Computed values

compound	case	functional	greatest atomic displacement in the substrate at the instant the recoiling SiCl escapes [Å]
Cl-modified Si(100) (1.7 Cl atoms/nm² added to the clean p(2×2) buckled-dimer surface)	recoil ejection of SiCl from the surface, kick along the outward normal to the group SiCl as a whole, which has 3 Si-Si bonds to the surface and whose Si lies 1.93 Å below the highest atom, 1.18 nm² cell at 0 K, one trajectory after a recoil of 9.227 eV	r2SCAN molecular dynamics	1.30